Relaxed structures from a DFT study of interstitial B at the Si core of the 90° Shockley partial in SiC (F-43m)

They can include metastable forms and reference structures, such as a clean host or a free molecule. Learned potentials proposed many of the starting structures, and made any amorphous part.

The defect in the dipole's cell (BC288Si288, charge +2, net moment 1 μB), relaxed in r2SCAN:
577
Lattice="15.0888 -15.1411 0.0158 16.9147 15.1411 -0.0209 0 0 12.3218" pbc="T T T"
Si 17.444 -12.279 0.011
C 12.053 -10.416 0.012
C 17.391 -10.396 0.008
Si 13.833 -9.779 0.011
C 8.443 -7.882 0.019
C 13.823 -7.884 0.008
Si 15.607 -7.254 0.006
Si 20.904 -7.251 0.005
Si 10.241 -7.246 0.009
C 20.928 -5.381 0.006
Si 22.701 -4.785 0.021
Si 6.598 -4.708 0.014
C 22.755 -2.902 0.021
C 27.845 -2.921 0.005
C 6.523 -2.799 0.011
Si 2.863 -2.202 0.008
C 2.588 -0.313 0.008
Si 5.961 0.372 0.049
C 27.267 2.156 0.004
C 5.859 2.253 0.002
Si 29.04 2.827 -0.007
C 12.847 4.741 -0.001
C 18.151 4.732 -0.003
C 23.549 4.682 0.028
Si 25.351 5.326 0.005
Si 9.343 5.378 -0.009
Si 14.621 5.367 -0.003
Si 19.95 5.352 0.002
C 9.338 7.231 -0.001
C 14.629 7.244 0.002
C 19.966 7.252 0.001
Si 11.103 7.847 0.017
Si 16.396 7.881 -0.003
Si 21.755 7.882 0.007
C 11.081 9.709 0.045
C 16.36 9.768 -0.006
C 21.731 9.79 -0.001
Si 12.827 10.351 0.003
Si 18.123 10.402 -0.008
C 18.026 12.293 -0.017
Si 8.338 -2.218 0.06
Si 23.545 2.754 0.063
Si 24.525 -2.325 0.168
C 7.718 -0.32 0.367
C 25.058 -0.502 0.603
C 26.591 -0.496 1.315
C 13.049 -12.937 1.546
Si 14.806 -12.295 1.55
C 14.736 -10.407 1.55
C 20.023 -10.36 1.538
Si 16.5 -9.768 1.549
C 16.49 -7.884 1.546
C 21.775 -7.883 1.542
Si 12.93 -7.258 1.549
Si 23.546 -7.292 1.549
Si 18.259 -7.247 1.545
C 12.967 -5.354 1.546
C 18.293 -5.369 1.541
Si 20.068 -4.751 1.544
Si 9.372 -4.694 1.541
Si 14.776 -4.733 1.543
C 20.152 -2.869 1.535
C 9.418 -2.765 1.521
C 14.882 -2.841 1.539
Si 21.927 -2.272 1.55
Si 11.322 -2.17 1.521
Si 16.702 -2.207 1.532
C 22.174 -0.382 1.485
C 11.626 -0.287 1.51
C 16.938 -0.321 1.515
Si 13.456 0.334 1.52
Si 18.766 0.311 1.491
Si 30.168 0.31 1.51
C 3.243 2.233 1.535
C 13.623 2.215 1.528
C 18.96 2.198 1.522
Si 15.418 2.847 1.529
Si 20.796 2.803 1.529
Si 4.957 2.922 1.526
Si 10.181 2.901 1.542
C 15.486 4.731 1.537
C 20.845 4.708 1.54
C 26.243 4.664 1.539
C 10.207 4.759 1.54
Si 6.69 5.408 1.519
Si 11.98 5.367 1.542
Si 17.272 5.365 1.536
C 22.666 7.25 1.55
C 17.287 7.255 1.538
Si 13.744 7.866 1.544
Si 19.068 7.885 1.539
C 13.711 9.743 1.546
C 19.037 9.781 1.535
Si 15.46 10.39 1.534
Si 20.812 10.42 1.537
C 15.369 12.277 1.522
Si 17.105 12.927 1.522
C 16.886 14.82 1.516
Si 11.13 -9.809 1.553
C 11.13 -7.888 1.551
Si 7.543 -7.243 1.562
C 23.543 -5.448 1.557
C 7.55 -5.304 1.552
Si 25.293 -4.839 1.623
C 3.81 -2.825 1.557
Si 26.966 -2.332 1.553
Si 5.575 -2.148 1.568
C 5.173 -0.268 1.577
Si 3.392 0.344 1.551
C 8.409 2.324 1.567
Si 26.268 2.724 1.551
Si 22.653 5.323 1.567
C 11.983 7.23 1.554
C 25.264 -2.998 1.712
C 24.385 2.106 1.654
Si 23.922 0.231 1.866
Si 8.128 0.541 1.929
C 19.55 -0.336 3.048
C 29.278 -0.338 3.011
Si 21.344 0.268 3.013
Si 27.4 0.263 2.962
C 15.708 -12.926 3.091
Si 17.449 -12.277 3.094
C 12.05 -10.425 3.09
C 17.39 -10.398 3.091
Si 13.831 -9.784 3.089
Si 19.14 -9.75 3.089
C 8.442 -7.889 3.099
C 13.823 -7.889 3.087
C 19.13 -7.884 3.086
Si 15.607 -7.257 3.085
Si 20.892 -7.266 3.083
Si 10.239 -7.247 3.093
C 15.647 -5.368 3.081
C 20.904 -5.414 3.083
C 10.263 -5.32 3.09
Si 22.671 -4.843 3.09
Si 6.65 -4.653 3.095
Si 12.085 -4.713 3.086
Si 17.434 -4.735 3.08
C 22.678 -3.019 3.086
C 27.849 -2.906 3.1
C 12.164 -2.806 3.084
C 17.539 -2.849 3.073
C 6.648 -2.662 3.091
Si 2.857 -2.2 3.091
Si 8.6 -2.152 3.096
Si 14.027 -2.198 3.077
Si 19.33 -2.223 3.072
C 2.603 -0.307 3.097
C 9.161 -0.313 3.147
C 14.267 -0.311 3.07
Si 0.803 0.324 3.078
Si 16.099 0.324 3.061
Si 10.9 0.359 3.087
Si 5.953 0.531 3.069
C 11.014 2.234 3.075
C 16.278 2.21 3.065
C 21.659 2.156 3.092
C 27.242 2.161 3.064
C 5.807 2.374 3.083
Si 18.087 2.84 3.065
Si 29.029 2.816 3.061
Si 12.796 2.858 3.075
Si 7.546 3.013 3.075
C 12.843 4.732 3.082
C 18.156 4.734 3.073
C 23.545 4.679 3.128
C 7.569 4.835 3.077
Si 25.351 5.321 3.087
Si 9.343 5.406 3.075
Si 14.619 5.363 3.078
Si 19.956 5.355 3.079
C 14.627 7.242 3.082
C 9.339 7.252 3.081
C 19.976 7.263 3.078
Si 11.109 7.848 3.099
Si 16.395 7.88 3.078
Si 21.77 7.899 3.086
C 11.092 9.697 3.127
C 16.359 9.768 3.075
C 21.763 9.829 3.076
Si 12.827 10.357 3.092
Si 18.121 10.403 3.073
C 18.023 12.293 3.065
Si 14.464 12.914 3.055
Si 23.533 2.754 3.183
Si 24.359 -2.348 3.264
C 23.847 -0.514 3.728
C 22.308 -0.502 4.4
C 26.735 -0.382 4.547
Si 8.329 0.524 4.522
C 13.035 -12.939 4.624
Si 14.801 -12.299 4.629
C 14.732 -10.41 4.631
C 20.024 -10.353 4.641
Si 11.149 -9.789 4.633
Si 16.497 -9.771 4.631
C 11.143 -7.881 4.63
C 16.488 -7.887 4.627
C 21.773 -7.863 4.63
Si 12.936 -7.255 4.626
Si 18.256 -7.25 4.625
Si 23.547 -7.276 4.638
Si 7.543 -7.243 4.639
C 12.975 -5.355 4.62
C 18.288 -5.374 4.622
C 23.546 -5.426 4.643
C 7.551 -5.305 4.636
Si 20.062 -4.763 4.621
Si 9.372 -4.692 4.645
Si 14.779 -4.733 4.619
C 20.138 -2.892 4.616
C 3.821 -2.818 4.623
C 14.888 -2.842 4.611
Si 21.91 -2.328 4.608
Si 26.961 -2.273 4.63
Si 5.593 -2.15 4.622
Si 11.321 -2.165 4.65
Si 16.704 -2.205 4.611
C 5.263 -0.257 4.626
C 16.935 -0.319 4.599
Si 13.474 0.338 4.631
Si 18.745 0.316 4.59
Si 30.146 0.308 4.572
Si 3.44 0.352 4.621
C 3.25 2.236 4.622
C 13.644 2.22 4.613
C 18.948 2.205 4.609
C 8.426 2.336 4.6
Si 20.777 2.818 4.616
Si 26.338 2.803 4.637
Si 4.96 2.928 4.637
Si 10.213 2.928 4.606
Si 15.433 2.85 4.61
C 15.495 4.736 4.616
C 20.839 4.719 4.624
C 26.279 4.708 4.623
C 10.212 4.776 4.612
Si 22.647 5.336 4.648
Si 6.684 5.431 4.617
Si 11.99 5.377 4.624
Si 17.278 5.367 4.615
C 11.987 7.237 4.636
C 17.291 7.257 4.617
C 22.664 7.257 4.63
Si 13.75 7.869 4.625
Si 19.072 7.887 4.618
C 13.717 9.741 4.626
C 19.041 9.785 4.612
Si 15.463 10.396 4.614
Si 20.818 10.423 4.615
C 15.37 12.285 4.601
Si 17.107 12.93 4.602
C 16.883 14.823 4.588
Si 25.303 -4.824 4.681
C 25.28 -2.975 4.737
C 9.415 -2.762 4.664
C 11.638 -0.276 4.663
C 24.557 2.14 4.739
Si 24.989 0.257 4.952
C 7.793 -0.306 6.046
Si 21.517 0.26 6.042
Si 8.329 -2.18 6.134
Si 19.341 -2.219 6.147
C 14.324 -0.317 6.143
C 19.637 -0.337 6.092
C 29.361 -0.341 6.127
Si 16.116 0.324 6.139
Si 27.566 0.262 6.081
C 21.691 2.158 6.133
C 11.082 2.356 6.149
Si 18.087 2.845 6.149
Si 7.571 2.969 6.144
C 7.573 4.808 6.143
C 18.039 12.303 6.144
Si 14.471 12.907 6.142
C 15.708 -12.926 6.17
Si 17.449 -12.28 6.176
C 12.053 -10.417 6.175
C 17.392 -10.396 6.172
Si 13.834 -9.78 6.173
Si 19.138 -9.733 6.172
C 8.444 -7.885 6.18
C 13.824 -7.885 6.169
C 19.135 -7.865 6.168
Si 10.244 -7.254 6.172
Si 15.607 -7.254 6.167
Si 20.901 -7.24 6.168
C 15.647 -5.364 6.163
C 20.927 -5.374 6.168
C 10.279 -5.343 6.165
Si 22.701 -4.782 6.182
Si 6.6 -4.706 6.175
Si 12.098 -4.727 6.162
Si 17.435 -4.733 6.161
C 22.755 -2.899 6.182
C 27.847 -2.917 6.167
C 6.529 -2.806 6.17
C 12.208 -2.832 6.154
C 17.542 -2.844 6.153
Si 2.882 -2.197 6.17
Si 14.051 -2.201 6.153
C 2.653 -0.305 6.174
Si 0.818 0.325 6.154
Si 6.036 0.386 6.188
Si 10.975 0.511 6.238
C 16.285 2.212 6.15
C 27.267 2.156 6.166
C 5.868 2.27 6.159
Si 23.544 2.754 6.224
Si 29.041 2.828 6.156
Si 12.844 2.908 6.153
C 18.156 4.735 6.157
C 23.549 4.681 6.189
C 12.871 4.768 6.162
Si 25.351 5.325 6.166
Si 9.344 5.402 6.153
Si 14.637 5.383 6.159
Si 19.952 5.354 6.163
C 9.34 7.248 6.158
C 14.639 7.257 6.164
C 19.968 7.254 6.162
Si 11.107 7.858 6.179
Si 16.404 7.89 6.158
Si 21.756 7.884 6.167
C 11.083 9.716 6.206
C 16.367 9.777 6.155
C 21.733 9.79 6.158
Si 12.829 10.356 6.164
Si 18.13 10.41 6.153
Si 24.525 -2.323 6.329
C 25.057 -0.501 6.765
Si 8.843 0.531 7.297
C 26.59 -0.495 7.475
C 9.422 -2.751 7.63
C 22.172 -0.381 7.646
C 8.458 2.328 7.639
C 13.053 -12.937 7.708
Si 14.81 -12.295 7.712
C 14.737 -10.407 7.712
C 20.027 -10.363 7.701
Si 11.13 -9.808 7.717
Si 16.501 -9.769 7.712
C 11.131 -7.888 7.716
C 16.491 -7.884 7.708
C 21.773 -7.872 7.704
Si 12.931 -7.259 7.711
Si 23.546 -7.285 7.712
Si 7.545 -7.239 7.721
Si 18.259 -7.246 7.709
C 12.971 -5.358 7.708
C 18.293 -5.367 7.704
C 23.543 -5.442 7.718
C 7.553 -5.3 7.711
Si 9.373 -4.68 7.68
Si 14.778 -4.733 7.703
Si 20.067 -4.748 7.707
C 20.151 -2.866 7.698
C 3.828 -2.814 7.717
C 14.889 -2.841 7.698
Si 21.927 -2.271 7.712
Si 26.966 -2.329 7.714
Si 5.606 -2.151 7.727
Si 11.354 -2.161 7.673
Si 16.708 -2.204 7.692
C 11.784 -0.298 7.692
C 16.955 -0.318 7.673
Si 3.473 0.349 7.724
Si 13.538 0.332 7.689
Si 18.775 0.312 7.651
Si 30.176 0.312 7.668
C 3.256 2.231 7.698
C 13.657 2.222 7.691
C 18.965 2.201 7.684
Si 26.267 2.724 7.712
Si 20.799 2.805 7.691
Si 4.968 2.914 7.689
Si 15.439 2.854 7.693
Si 10.216 2.964 7.685
C 15.499 4.738 7.698
C 20.848 4.71 7.701
C 26.243 4.665 7.701
C 10.222 4.802 7.698
Si 22.655 5.326 7.727
Si 6.686 5.423 7.679
Si 11.996 5.389 7.702
Si 17.28 5.37 7.698
C 11.991 7.246 7.715
C 17.293 7.261 7.699
C 22.668 7.252 7.71
Si 13.752 7.877 7.705
Si 19.073 7.89 7.7
C 13.716 9.751 7.707
C 19.044 9.788 7.696
Si 15.465 10.396 7.696
Si 20.821 10.427 7.697
C 15.376 12.282 7.683
Si 17.113 12.93 7.682
C 16.903 14.822 7.672
Si 25.293 -4.835 7.784
C 5.33 -0.258 7.768
C 24.384 2.107 7.815
C 25.264 -2.995 7.874
Si 23.921 0.231 8.027
C 9.186 -0.282 8.932
Si 27.4 0.263 9.12
Si 19.143 -9.754 9.25
C 13.823 -7.888 9.249
C 19.131 -7.886 9.248
Si 15.607 -7.256 9.247
Si 20.893 -7.269 9.248
C 15.647 -5.366 9.244
C 20.904 -5.415 9.248
C 10.259 -5.296 9.247
Si 12.088 -4.711 9.244
Si 17.433 -4.733 9.243
C 22.677 -3.02 9.248
C 12.176 -2.813 9.239
C 17.538 -2.846 9.237
C 6.655 -2.662 9.249
Si 2.868 -2.202 9.249
Si 14.043 -2.194 9.237
Si 19.33 -2.221 9.235
Si 8.606 -2.101 9.188
C 2.632 -0.308 9.247
C 14.33 -0.312 9.238
C 19.55 -0.334 9.213
C 29.279 -0.338 9.166
Si 0.819 0.324 9.231
Si 16.129 0.324 9.227
Si 21.345 0.269 9.177
Si 10.941 0.353 9.195
C 11.026 2.242 9.21
C 16.289 2.212 9.232
C 27.243 2.162 9.224
C 5.825 2.347 9.237
Si 18.093 2.843 9.229
Si 29.029 2.817 9.221
Si 12.805 2.862 9.227
Si 7.561 2.983 9.174
C 12.85 4.737 9.238
C 18.16 4.736 9.236
C 7.577 4.818 9.21
Si 25.352 5.324 9.249
Si 9.345 5.411 9.234
Si 14.624 5.366 9.238
Si 19.959 5.358 9.241
C 14.63 7.245 9.243
C 9.338 7.256 9.243
C 19.979 7.266 9.24
Si 16.398 7.883 9.239
Si 21.773 7.902 9.246
C 16.362 9.77 9.236
C 21.767 9.832 9.238
Si 18.125 10.405 9.234
C 18.03 12.296 9.225
Si 14.465 12.915 9.214
C 15.713 -12.927 9.251
Si 17.456 -12.282 9.256
C 12.05 -10.424 9.252
C 17.393 -10.401 9.252
Si 13.831 -9.784 9.25
C 8.443 -7.884 9.26
Si 10.237 -7.236 9.254
Si 22.671 -4.844 9.253
Si 6.656 -4.644 9.253
C 27.85 -2.904 9.261
C 21.66 2.157 9.254
Si 23.534 2.755 9.345
C 23.546 4.681 9.289
Si 11.11 7.851 9.261
C 11.092 9.699 9.288
Si 12.828 10.358 9.253
Si 24.359 -2.348 9.426
Si 6.014 0.498 9.359
C 23.846 -0.515 9.89
Si 8.206 0.581 10.163
C 22.307 -0.502 10.562
C 26.735 -0.383 10.706
Si 30.144 0.307 10.726
C 8.432 2.351 10.709
Si 10.196 2.917 10.742
C 16.878 14.821 10.735
C 13.035 -12.94 10.783
Si 14.8 -12.3 10.788
C 14.732 -10.41 10.791
C 20.029 -10.365 10.799
Si 11.148 -9.785 10.793
Si 16.497 -9.771 10.79
C 11.14 -7.873 10.79
C 16.487 -7.887 10.788
C 21.778 -7.884 10.79
Si 12.936 -7.251 10.788
Si 18.256 -7.251 10.786
Si 23.547 -7.283 10.801
Si 7.545 -7.238 10.8
C 12.972 -5.352 10.783
C 18.288 -5.375 10.784
C 23.545 -5.432 10.805
C 7.552 -5.295 10.798
Si 20.061 -4.764 10.784
Si 25.302 -4.827 10.843
Si 9.365 -4.662 10.8
Si 14.778 -4.732 10.782
C 20.138 -2.892 10.779
C 3.816 -2.828 10.787
C 14.887 -2.841 10.778
C 9.401 -2.685 10.815
Si 21.909 -2.328 10.77
Si 26.96 -2.274 10.791
Si 5.585 -2.156 10.783
Si 11.335 -2.154 10.791
Si 16.704 -2.204 10.777
C 5.202 -0.285 10.833
C 11.683 -0.286 10.763
C 16.939 -0.318 10.775
Si 3.415 0.338 10.805
Si 13.488 0.333 10.766
Si 18.747 0.316 10.759
C 3.254 2.228 10.785
C 13.634 2.217 10.772
C 18.949 2.205 10.774
Si 15.426 2.849 10.771
Si 20.778 2.819 10.779
Si 26.338 2.804 10.797
Si 4.97 2.914 10.788
C 15.491 4.733 10.778
C 20.84 4.721 10.786
C 26.279 4.71 10.784
C 10.215 4.77 10.766
Si 22.648 5.338 10.809
Si 6.696 5.402 10.771
Si 11.985 5.373 10.78
Si 17.276 5.365 10.777
C 11.986 7.233 10.796
C 17.289 7.254 10.779
C 22.666 7.26 10.792
Si 13.748 7.866 10.784
Si 19.07 7.884 10.78
C 13.716 9.738 10.786
C 19.039 9.78 10.774
Si 15.461 10.393 10.775
Si 20.815 10.418 10.775
C 15.368 12.282 10.761
Si 17.105 12.928 10.76
C 25.279 -2.977 10.898
C 24.558 2.14 10.9
Si 24.989 0.257 11.112
B 8.933 0.047 11.96
Si 21.517 0.259 12.205
Si 27.566 0.261 12.241
C 15.702 -12.928 12.329
Si 19.139 -9.736 12.327
C 19.136 -7.868 12.326
C 15.646 -5.364 12.324
C 10.27 -5.322 12.325
Si 12.094 -4.72 12.323
Si 17.434 -4.734 12.323
C 12.193 -2.823 12.319
C 17.541 -2.845 12.317
Si 14.04 -2.201 12.318
Si 19.341 -2.22 12.31
C 14.287 -0.316 12.314
C 19.637 -0.338 12.258
C 29.36 -0.342 12.285
Si 0.787 0.32 12.312
Si 16.097 0.323 12.308
Si 10.883 0.436 12.268
C 16.273 2.209 12.313
C 21.691 2.157 12.296
C 11.01 2.289 12.303
Si 18.081 2.842 12.311
Si 7.576 2.912 12.298
Si 12.797 2.875 12.31
C 7.578 4.767 12.307
Si 14.469 12.904 12.302
